First-principles data

[r²SCAN] fluorinated rutile SnO2(110), with 4.7 terminal F and 4.7 bridging F per nm², recoil ejection of O from the surface, O atom 2.02 Å below the topmost atom, with 3 O-Sn bonds to the surface, recoil along the outward surface normal, 1.29 nm² cell, 0 K: mean O-Sn bond length between it and the substrate before the kick = 2.07 angstrom, Bader partial charge on the recoil oxygen atom before it is kicked = -1.27 e, mean Bader charge ⟨q_Sn⟩ of its bonding partners before the recoil = 2.61 e